Calculated properties

(101)-oriented α-cristobalite SiO2 with 4.9 single surface silanol groups per square nanometer, etch step (*O)SiF3 + HCl(g) + H2O(g) → *OH + H2O(g) + SiClF3(g) (HCl breaking the last Si-O back bond, with H2O as the proton's relay; once the site has reacted with 2 HF), in-plane cell area of 1.63 nm² by r2SCAN+rVV10 (remark: this method missed its lab check on barriers; a higher saddle may lie on the way; a proton is already shared or passed in the adsorbed state; the saddle covers only a later part of the step; the saddle may be that of another motion) → intrinsic activation barrier (referenced to the adsorbed reactants) 1.17 eV, overall energy barrier (largest increase from any state to a subsequent one, including desorption) 1.78 eV
HfZrO4 (Pc, #7), Y–F complex (YZr–FO), atomically ordered alloy, global-minimum geometry for each charge state q by HSE06 (remark: not checked against measurements) → thermodynamic transition level ε(0/-2) relative to the valence band maximum at a hydrostatic volumetric strain of -1.5% 5.487 eV, thermodynamic transition level ε(0/-2) relative to the valence band maximum at a hydrostatic volumetric strain of +1.5% 5.406 eV, (0/-2) charge transition level above the VBM at -2% biaxial strain in the (001) plane 5.413 eV, (0/-2) charge transition level above the VBM at +2% biaxial strain in the (001) plane 5.465 eV, (0/-2) charge transition level above the VBM at -1% strain under uniaxial stress along [100] 5.420 eV, (0/-2) charge transition level above the VBM at +1% strain under uniaxial stress along [100] 5.466 eV
monoclinic HfO2, Sc–C complex (ScHf–CO), charge +1, spin 1, on the O site with 3 Hf at a mean 2.08 Å, about C1 symmetry, nucleus: Sc with 6 O at 2.06 to 2.19 Å and 1 C at 2.31 Å, part of the defect, 2.31 Å from the atom with the most spin by HSE06 (remark: transition-metal guests' couplings missed their lab check; the ground state is unsure) → weakest principal component of the scandium-45 hyperfine interaction 0.59 MHz, eigenvalue of the hyperfine matrix A(⁴⁵Sc) with the middle absolute value -3.39 MHz, principal ⁴⁵Sc hyperfine coupling constant (largest in magnitude) 20.9 MHz, core contribution to the ⁴⁵Sc Fermi contact term -6.50 MHz
diamond-cubic Ge (Fd-3m), vanadium (V, which isn't a vacancy) on Ge's site, in its lowest form at each charge by DD-r2SCAN → triply degenerate eigenvalue of the elastic dipole tensor (q = -1, E_F = E_v, > 0 for dilatation of the crystal) 2.3 eV
short-circuited Cr(111)/HfO2(111)/Cr(111) capacitor with the film in the ferroelectric Pca2_1 phase, 6-cation-layer film, bcc-Cr strained to the film lattice, abrupt monodomain model, polarization referenced to the cubic fluorite phase by PBEsol with a finer k-mesh on r2SCAN+rVV10 geometries (remark: the same calculation in r2SCAN+rVV10 missed its lab check; the electrode is strained by up to 5.6%; sensitive to spin; includes any change in the interface's bonding) → n-type SBH difference between polarization states (away from minus toward the electrode) -0.41 eV
β-Ga2O3 (C2/m, #12), Sn–N complex (SnGa–NO), charge +1, spin 1/2, on the Ga site with 6 O at a mean 2.00 Å and the O site with 3 Ga at a mean 1.87 Å, about Cs symmetry, nucleus: O with 3 Ga at 1.82 to 1.95 Å, 2.93 Å from the atom with the most spin, mean of 2 alike by r2SCAN on HSE06 geometries (remark: in a test radical the isotropic part was over 25% off the all-electron value) → ¹⁷O isotropic hyperfine coupling constant -1.29 MHz, anisotropic ¹⁷O hyperfine coupling constant b (A∥ = a + 2b) -2.66 MHz
clean (110) surface of molybdenum, surface Mo atom (bonded to 10 Mo, and to N of the adsorbate; 0.2 Å above the adsorbate-free surface's top heavy atom; one of 3 alike) beside intact adsorbed W(NtBu)2(NMe2)2, adsorbed at a surface density of 0.65 × 10¹⁴ per cm² by r2SCAN ΔSCF on r2SCAN+rVV10 geometries (remark: its lab check passed, but had no case like this; partly dissociated, with a bond stretched by over 18%; at best metastable, as a reacted form is lower) → Mo 3d5/2 core-level binding energy relative to E_F (calibrated against one experimental peak) 227.87 eV, Mo 3d5/2 CLS relative to the substrate component -0.03 eV, initial-state contribution to the Mo 3d5/2 core-level shift relative to the substrate peak 0.09 eV, final-state contribution to the Mo 3d5/2 core-level shift relative to the substrate peak -0.12 eV
polar orthorhombic (Pca21) Hf0.5Zr0.5O2 with Gd on 12.5% of the cation sites and compensating vacancies on 3.12% of the O sites, (001) film at +2% biaxial strain, one quasi-random Hf14Zr14Gd4O62 cell, uniform polarization reversal with oxygen crossing the cation planes, through Pbcm by r2SCAN+rVV10 → mean anion displacement relative to the cations 0.771 Å, effective charge of an anion over its travel -2.06 e
Rh (Fm-3m, #225), dissolved Cd by RPBE on r2SCAN geometries (remark: the same calculation in r2SCAN missed its lab check on differences between solutes) → equilibrium vacancy-mechanism diffusion activation energy Q, measured from its lowest-energy site 3.19 eV
third transition state in the aqueous cleavage of the Si-N bond of SiF3-N(CH3)SiH3 (a cluster model of SiCN) by water (helped by H3PO4), 3 further explicit waters, etchant at 1 mol/L, associative path; at this point: Si-O forms by ωB97M-V/SMD//B3LYP-D4 → WBI of the Si–N bond to the leaving group 0.48, IAO-derived charge of the silicon center 1.98 e, IAO charge on the leaving N -0.79 e, Wiberg index for the partially formed Si-O bond 0.08
the gas-phase ligand exchange Pt(CH2CHCH2)2 + Ga(CH3)3 → Pt(CH2CHCH2)(CH3) + Ga(CH2CHCH2)(CH3)2 by transition-state theory with Eckart tunneling on ωB97M-V//ωB97X-D3(BJ) (remark: not checked against measurements; a lower saddle may exist) → log10 of the per-collision reaction probability at 100 °C in the high-pressure limit -15.4, log10 of the per-collision reaction probability at 200 °C in the high-pressure limit -11.9, log10 of the per-collision reaction probability at 300 °C in the high-pressure limit -10.4, log10 of the per-collision reaction probability at 400 °C in the high-pressure limit -9.7
a shorted capacitor of tetragonal (P4mm) KNbO3 (001) between SrO-ended SrMoO3(001) electrodes, 17 cation planes thick, ending in NbO2, cubic perovskite SrMoO3 strained to fit the film, started as one domain, polarity named as it started, at the interface that the polarization points away from by r2SCAN+rVV10 (remark: not checked against measurements; the film split into two opposed domains, so its polarization and field are only means) → number of contacts per unit area between film Nb and electrode O atoms 6.3 per nm², shortest distance from a film niobium atom to an electrode oxygen atom 2.08 Å, interatomic distance averaged over Nb(film)···O(electrode) contacts 2.08 Å, number of contacts per unit area between film O and electrode Sr atoms 25.4 per nm², shortest distance from a film oxygen atom to an electrode strontium atom 2.71 Å, interatomic distance averaged over O(film)···Sr(electrode) contacts 2.71 Å
amorphous Si3N4 surface terminated with 4.3 NH2 and 4.3 NH groups per nm², those unreacted N-H bonds that were held in place (7 per cell) around the step N-H* + Hf(NMe2)4 → N-Hf(NMe2)3* + HNMe2, simulation cell of 1.2 nm² by finite-field PBEsol (remark: not checked against measurements; one small patch, and a learned potential made the glass; each bond is taken as a local mode) → combined infrared band strength of their stretches prior to the step, for polarisation normal to the surface 59 km/mol
clean (0001) surface of cobalt, Si atom (in ClHSi; bonded to H and Cl, and to 3 Co of the surface) of reacted SiH3Cl (split into ClH2Si (on Co) and H (on Co)), adsorbed at a surface density of 1.19 × 10¹⁴ per cm² by PBEsol ΔSCF on r2SCAN+rVV10 geometries (remark: not checked against measurements; other products may be lower) → vacuum-referenced Si 2p3/2 BE shift (adsorbate-free substrate's work function added) from the gas-phase SiH3Cl value for Si with bonds to 3 H and Cl -2.54 eV
H-transfer step from adsorbed CHCHCCH to the Ir(100) surface, CHCHCCH* → CHCCHC* + H* by r2SCAN+rVV10//rev-vdW-DF2 (remark: not checked against measurements) → reaction energy at infinite separation of the adsorbed species 0.09 eV
gas-phase ligand exchange Sc(Me-amd)Cp2 + AlCl3 → Sc(Me-amd)CpCl + AlCpCl2, Me-amd: N,N'-dimethylacetamidinate by ωB97X-D3(BJ) → reaction entropy ΔS_r (298 K, 1 bar) 32.8 J/(mol K), ΣZPE(products) − ΣZPE(reactants) 0.3 kJ mol⁻¹